We ran rev-vdW-DF2 on CC(CF3)O adsorbed on Ir(211) and found that its shortest bond from adsorbate C to surface Ir is 2.03 Å, its shortest bond from adsorbate O to surface Ir is 2.00 Å, its longest C-C bond length within the adsorbate is 1.53 Å, its C-O bond length within the adsorbate is 1.37 Å and its C-F bond length within the adsorbate is 1.35 Å.